First-principles data

1. the gas-phase dissociative ionization e⁻ + Sn(tBu)(NMe2) → Sn(NMe2)⁺ + tBu + 2 e⁻: ωB97M-V//ωB97X-D3(BJ) (remark: not checked against measurements) thermochemical reaction threshold ΔE(0 K) 8.23 eV
2. antipolar orthorhombic (Pbca) HfO2, clamped to the polar phase's (011) plane at +2% biaxial strain, in its own lowest orientation: HSE06 on r²SCAN+rVV10 geometries (remark: not checked against measurements) ΔE relative to the polar Pca2_1 film 0.1 meV per formula unit